Simulation summary

Calculations on the manganese iron rhodium germanide MnFeRhGe (F-43m, cubic) with PBEsol+SOC yield a theoretical band gap of 0.0 eV.

Calculations on La<sub>2</sub>Sc<sub>2</sub>HfZrPt<sub>4</sub> (C222, orthorhombic) with HSEsol+SOC yield a theoretical band gap of 0.0 eV.